Compound & Case & Theory & Remark & Shortest Nb–O interatomic distance for Nb with 6 neighbours [Å] & d_max(Nb–O) for 6-coordinated Nb [Å] & Shortest Nb–Cl interatomic distance for Nb with 6 neighbours [Å] & d_max(Nb–Cl) for 6-coordinated Nb [Å] \\
\hline
an NbOI2-type monolayer of NbOCl2 & at -1% biaxial strain, uniform polarization reversal at fixed lattice, at the transition state & r2SCAN+rVV10 & not checked against measurements & 1.85 & 1.98 & 2.44 & 2.52 \\